First-principles data

[r²SCAN+rVV10] vitreous La2Si2O7, reaction Si-O + H2S → Si-SH + H-O of one molecule with one Si-O bond, at one 1.58 Å bond picked for a low product, with the attacked Si bonded to 4 O, and the leaving O to 1 Si and 2 La at angles of 103° and 147° to the bond, in the product (remark: a learned potential made the glass; other bonds change too; the molecule falls apart with no barrier; the attacked bond doesn't fully break): Bader charge on the attacked Si atom = 3.18 e, Bader charge on the leaving O atom = -1.52 e, net atomic charge of the molecule's S from Bader analysis = -0.66 e, Bader charge of the transferred hydrogen = 0.66 e